Sb3AsTe3 [Pm]
functional: MS0
remark: doubtful: it includes the strain energy of another functional's geometry
enthalpy of mixing ΔH_mix from the R-3m end members Sb4Te3 and As4Te3: 5.568 meV/atom